- perovskite SrZrO3 with 1 Zn_Zr and 2 Ta_Zr substitutions in 8 formula units, lowest-energy config. found, stress = 0, SG P-1, pseudocubic a ≤ b ≤ c: PBEsol on r2SCAN+rVV10 geometries (remark: not checked against measurements) average Born effective charge of O along the a axis -2.78 e, ⟨Z*bb⟩ of O -2.76 e, site-averaged BEC of O along c -2.77 e
- NaCl-type SrO with 4 Be substituted for Sr per 16 formula units, single quasirandom supercell with P1 symmetry at zero stress, pseudocubic axes a, b, c from shortest to longest: PBEsol on r2SCAN+rVV10 geometries (remark: not checked against measurements) average Born effective charge of O along the a axis -2.21 e, ⟨Z*bb⟩ of O -2.23 e, site-averaged BEC of O along c -2.12 e
- coherent rutile TiO2/HfO2 multilayer with periodic (101) stacking, m = 3 and n = 1 cation layers, stress σ = 0, SG P21/c, parent rutile basis: PBEsol on r2SCAN+rVV10 geometries (remark: not checked against measurements; the rutile cell can't hold a distortion that may lower it) average Born effective charge of O along the a axis -2.96 e, ⟨Z*bb⟩ of O -3.03 e, site-averaged BEC of O along c -3.58 e
- perovskite SrZrO3 with 1 Ga for Zr and 1 Ta for Zr in 8 formula units, lowest arrangement found, stress-free, space group P-1, pseudocubic axes a ≤ b ≤ c: PBEsol on r2SCAN+rVV10 geometries (remark: not checked against measurements) average Born effective charge of O along the a axis -2.77 e, ⟨Z*bb⟩ of O -2.78 e, site-averaged BEC of O along c -2.76 e